PET-OMat-S (machine-learned potential) predicts that a neutral C vacancy (VC) in C1 Ge3 (P3m1) (36-atom cell, Ge-rich) has an E_form of -0.36 eV.
SevenNet-0 (machine-learned potential) predicts that C1 Ge1 O16 Si6 (P-4) has a C44 of 32.47 GPa, a Γ-point frequency of the computational cell's topmost phonon branch of 1141 cm^-1 and an E_mix (ref. GeSi₃O₈ and CSi₃O₈, both P-4) of 0.909 meV atom⁻¹.
HSE06@PBE predicts that Mg1 O2 Zn1 (Cmmm) has a calculated largest spacing between adjacent energy levels near the Fermi level of 3.678 eV and a calculated energy gap between occupied and unoccupied states of 3.678 eV. Measurements on Mg0.5Zn0.5O (alloy) find a band gap of 4.5 eV (film, metastable solid solution).
DFT (LDA) gives a (001) slab of TiO₂(B) (12.7 Å film) an electron affinity of 4.51 eV. In experiments on TiO2 (phase not stated), the electron affinity is 4.1 eV (from conduction band minimum versus vacuum).